Calculated properties

When HgZnSe2 [P3m1] (+2% biaxial strain in the (0001) plane, other dimensions held) is calculated with r2SCAN, the mean nearest-neighbour distance is 2.558 angstrom, the shortest bond length from Se to its first coordination sphere is 2.464 angstrom and the longest Se–X distance (X = first-shell neighbor) is 2.681 angstrom.

When Pt3PdSi4 [Pm] (+2.4% shear strain between [001] and [100]) is calculated with PBEsol, the mean nearest-neighbour distance is 2.424 angstrom, the shortest bond length from Si to its first coordination sphere is 2.394 angstrom and the longest Si–X distance (X = first-shell neighbor) is 2.851 angstrom.

We ran PBEsol on NiCu2Sn [Pmmn] (on the lattice of AgCu2Sn) and found that its mean nearest-neighbour distance is 2.656 angstrom and its average of the 12 shortest interatomic distances from the Ni site is 2.791 angstrom.

We ran PBEsol on tetragonal Au1 In2 Sn2 [I4/mmm, no. 139] (same cell size and shape as CuIn2Sn2) and found that its mean nearest-neighbour distance is 3.049 angstrom and its average of the 12 shortest interatomic distances from the Au site is 3.038 angstrom.

When trigonal Al2 As1 Ga2 N3 [P3m1, no. 156] (applied [0001]–[1-100] shear of +3.6%) is calculated with PBE, the mean nearest-neighbour distance is 1.992 angstrom, the shortest bond length from Ga to its first coordination sphere is 1.985 angstrom and the longest Ga–X distance (X = first-shell neighbor) is 2.031 angstrom.

We ran PBEsol on Li2I3 [R-3c] (on the lattice of Ag2I3) and found that its mean nearest-neighbour distance is 2.888 angstrom and its average of the 6 shortest interatomic distances from the Li site is 2.932 angstrom.

We ran PBE on a 2D sheet of molybdenum ditelluride and found that its mean nearest-neighbour distance is 2.730 angstrom, its thickness between the outermost atoms is 3.612 angstrom, its unit-cell parameter a is 3.545 angstrom and its average of the 3 shortest interatomic distances from the Te site is 2.730 angstrom.

When tetragonal Ag1 Cd3 Co1 Pt3 [P4mm, no. 99] (same cell size and shape as CoAu3AgCd3) is calculated with PBE, the mean nearest-neighbour distance is 2.801 angstrom and the average of the 12 shortest interatomic distances from the Pt site is 2.900 angstrom.

We ran r2SCAN+D3(BJ) on Mo2SSe3 [Imm2] (+2% biaxial strain in the (010) plane, other dimensions held) and found that its mean nearest-neighbour distance is 2.498 angstrom, its shortest bond length from S to its first coordination sphere is 2.418 angstrom and its longest S–X distance (X = first-shell neighbor) is 2.433 angstrom.

When α-LiFeO2-type lithium indium oxide (-3.6% biaxial (001) strain at constant perpendicular cell length) is calculated with PBEsol, the mean nearest-neighbour distance is 2.095 angstrom, the shortest bond length from O to its first coordination sphere is 2.095 angstrom and the longest O–X distance (X = first-shell neighbor) is 2.200 angstrom.

We ran PBEsol on Bi2RuScO6 [R3] (on the lattice of Bi2RuFeO6) and found that its mean nearest-neighbour distance is 2.074 angstrom and its average of the 6 shortest interatomic distances from the Sc site is 2.060 angstrom.

We ran PBE+D3(BJ) on trigonal Hf1 Nb1 S6 Zr1 [P3m1, no. 156] (applied [1-100]–[11-20] shear of +3.6%) and found that its mean nearest-neighbour distance is 2.508 angstrom, its shortest bond length from Hf to its first coordination sphere is 2.507 angstrom and its longest Hf–X distance (X = first-shell neighbor) is 2.534 angstrom.

We ran PBE+D3(BJ) on VMoS3Se [P3m1] (on the lattice of TaMoS3Se) and found that its mean nearest-neighbour distance is 2.412 angstrom and its average of the 6 shortest interatomic distances from the V site is 2.425 angstrom.

When tetragonal zinc silicon arsenide [I-42d, no. 122] (same cell size and shape as CdSiAs2) is calculated with PBEsol, the mean nearest-neighbour distance is 2.468 angstrom and the average of the 4 shortest interatomic distances from the Zn site is 2.544 angstrom.

When rhombohedral Bi2 Fe1 O6 Ru1 [R3, no. 146] (+1.6% biaxial (0001) strain at constant perpendicular cell length) is calculated with PBE, the mean nearest-neighbour distance is 2.095 angstrom, the shortest bond length from Fe to its first coordination sphere is 1.996 angstrom and the longest Fe–X distance (X = first-shell neighbor) is 2.247 angstrom.

When cubic tantalum carbide [Fm-3m, no. 225] (same cell size and shape as ZrC) is calculated with LDA, the mean nearest-neighbour distance is 2.321 angstrom and the average of the 6 shortest interatomic distances from the Ta site is 2.321 angstrom.

We ran PBEsol on CaPbNb2O6 [Amm2] (-4.5% uniaxial strain along [100], other dimensions held) and found that its mean nearest-neighbour distance is 2.082 angstrom, its shortest bond length from Ca to its first coordination sphere is 2.482 angstrom and its longest Ca–X distance (X = first-shell neighbor) is 2.993 angstrom.

We ran PBEsol on orthorhombic S4 Sn1 Sr2 [Ama2, no. 40] (+2.4% biaxial (010) strain at constant perpendicular cell length) and found that its mean nearest-neighbour distance is 2.565 angstrom, its shortest bond length from S to its first coordination sphere is 2.410 angstrom and its longest S–X distance (X = first-shell neighbor) is 2.433 angstrom.

We ran PBE on a 2D sheet of Bi1 In1 S1 Te2 and found that its mean nearest-neighbour distance is 2.900 angstrom, its thickness between the outermost atoms is 6.956 angstrom, its unit-cell parameter a is 4.260 angstrom and its average of the 6 shortest interatomic distances from the In site is 3.025 angstrom.

We ran PBEsol on L12-ordered AgAu3 (+1.5% biaxial (001) strain at constant perpendicular cell length) and found that its mean nearest-neighbour distance is 2.900 angstrom, its shortest bond length from Au to its first coordination sphere is 2.900 angstrom and its longest Au–X distance (X = first-shell neighbor) is 2.921 angstrom.

When tetragonal Na1 O6 Rb1 Ta2 [P4/mmm, no. 123] (same cell size and shape as KNaTa2O6) is calculated with PBE, the mean nearest-neighbour distance is 2.155 angstrom and the average of the 12 shortest interatomic distances from the Rb site is 2.868 angstrom.

We ran LDA on monoclinic S1 Se1 Sn4 Te2 [C2/m, no. 12] (same cell size and shape as Ge4SSeTe2) and found that its mean nearest-neighbour distance is 2.756 angstrom and its average of the 6 shortest interatomic distances from the Sn site is 2.824 angstrom.

When a sheet of TlGaSSe is calculated with LDA, the mean nearest-neighbour distance is 2.492 angstrom, the thickness between the outermost atoms is 5.030 angstrom, the unit-cell parameter a is 3.764 angstrom and the average of the 4 shortest interatomic distances from the Tl site is 2.611 angstrom.

We ran PBE+D3(BJ) on Ta2W2Se5Te3 [P3m1] (-2.25% biaxial strain in the (0001) plane, other dimensions held) and found that its mean nearest-neighbour distance is 2.626 angstrom, its shortest bond length from Se to its first coordination sphere is 2.533 angstrom and its longest Se–X distance (X = first-shell neighbor) is 2.573 angstrom.